Computed values

At the optB88-vdW level, the (100) surface of NbVB (I4/mmm) (9.9 Å film) shows a work function φ of 3.75 eV.

At the DFT-r2SCAN level, a (001) film of LaRuSn (slab thickness of about 10 Å, indexed in the ordered cell, La atoms nearest the surface replaced with Y) shows a work function φ of 3.25 eV.

According to DFT-PBEsol, the La6ZnBi2 (10-10) surface (P-62m) (7.5-Å-thick slab) has a work function φ of 2.85 eV.

According to DFT-r2SCAN, the ScPt5Zn4 (110) surface (P4/mmm) (4.1-Å-thick slab) has a work function φ of 4.56 eV.

At the DFT-PBEsol level, the (100) surface of BaIr2BAs (I4mm) (9.9 Å film) shows a work function φ of 3.78 eV.

At the DFT-HSE06 level, the Ti5Ru (10-10) surface (P63/mmc) (9.4-Å-thick slab) shows a work function φ of 3.82 eV.

According to DFT-r2SCAN, the (010) surface of Sr2CaIr (Pnma) (9.7 Å film) (remark: doubtful: the k-mesh, or the interpolation on it, may be too coarse) has a work function φ of 2.58 eV.

According to DFT-PBEsol, the TaSn2 (101) surface (I4/mcm) (8.6-Å-thick slab) has a work function φ of 4.38 eV.

At the DFT-r2SCAN level, a (101) film of Ta5W4Zn (about 13 Å thick ({510} on the underlying cubic axes), with Nb for the outermost Ta) shows a work function φ of 3.89 eV.

At the DFT-PBEsol level, the (101) surface of Nb5W4Mo (P4/mmm) (9.4 Å film) shows a work function φ of 3.99 eV.

According to DFT-HSE06, the (101) surface of Ti3FeIr2 (P4/mmm) (8.4 Å film) has a work function φ of 3.54 eV.

At the DFT (LDA) level, the Sc3AsTe (100) surface (P21/m) (19.2-Å-thick slab) shows a work function φ of 2.45 eV.